Compound & Method & Remark & Adsorption energy at the step's foot, from the free atom (negative if bound) [eV] \\
\hline
isolated Fe adatom at a close-packed step edge of Ir(100) & r²SCAN+rVV10 & this method missed its lab check on metal adatoms & -5.773 \\
single Mo atom adsorbed at the B step edge (triangular microfacet) of Ag(111) & PBEsol & the same calculation in r2SCAN+rVV10 missed its lab check on metal adatoms; the adatom is metastable, as it's lower once it enters or rearranges the surface & -3.068 \\